First-principles data

According to r2SCAN with a full core hole, an O atom (neighbours Ga at 1.81 Å (which has 4 O), Ga at 1.83 Å (4 O), Zn at 2.27 Å (5 O)) in amorphous oxide of Ga and Zn in the atomic ratio 5:1 (non-defective cell, melt-quench realization 7, spectrum broadened by 1 eV, photon energies calibrated using the experimental ZnO peak) (remark: not checked against measurements; a learned potential made the glass) has a σ_peak (O K-edge absorption, 1st of 2 peaks) of 1.04 Mb and a X-ray absorption cross-section σ at the 2nd of 2 O K-edge peaks of 1.03 Mb.
At the r2SCAN with half a core hole level, an O atom (neighbours Ga at 2.03 Å (which has 6 O), Ga at 2.03 Å (5 O), In at 2.21 Å (6 O), In at 2.21 Å (6 O)) in amorphous oxide of In and Ga in the atomic ratio 2:1 (non-defective cell, melt-quench realization 2, spectrum broadened by 1 eV, photon energies calibrated using the experimental ZnO peak) (remark: such values missed their lab check; a learned potential made the glass) shows an O K-edge absorption threshold (taken at a cross-section of 0.25 Mb) of 531.79 eV, a centre of gravity of the oxygen K-edge X-ray absorption spectrum over 528–548 eV of 539.05 eV, a X-ray absorption peak energy E_p (O K edge, 1st of 3 peaks) of 534.7 eV, an energy position of oxygen K-edge XANES peak 2 of 3 of 538.7 eV and an O K-edge absorption peak energy (3rd of 3 peaks) of 540.8 eV.
At the HSE06 on r2SCAN geometries level, a Zn atom (bonded to 5 O; 2.62 Å from the defect) at an O vacancy with one H 3.7 Å away (charge -1; as H on metal; the missing O was bonded to 1 In, 1 Ga and 1 Zn; the metals nearest to the vacant site are In at 2.2 Å, In at 2.6 Å, Ga at 3.3 Å, Zn at 3.6 Å and Ga at 3.8 Å) in amorphous oxide with a metal composition of In:Ga:Zn = 2:1:1 (remark: such values missed their lab check; a learned potential made the glass; it may ionize in a larger cell; metals trap two of the electrons, and in HSE06 such forms are almost never as stable as charge +1; includes a lasting rearrangement of the glass) shows a zinc-67 quadrupolar coupling C_Q of 22.3 MHz.
According to HSE06, the Al_Si–Cl_C complex in 4H-SiC (lowest formation energy configuration for each q) (remark: not checked against measurements) has a relaxation volume of the defect with charge +1, electron chemical potential at the VBM of 13.7 Å^3, a V_rel (q = +1, E_F = CBM) of 14.1 Å^3, a strain derivative of the defect formation energy, dE_f/dε, for biaxial tension in the (001) plane, q = +1, E_F at the VBM of -447 meV/%, a dE_f/dε for uniaxial stress ∥ [100] (ε > 0 in tension, q = +1, E_F = E_VBM, min. over orientations) of -184 meV/% and a strain coefficient of the formation energy (tension positive) for uniaxial loading along [100] with free lateral relaxation, most positive over orientations, charge +1, Fermi level at E_V of -162 meV/%.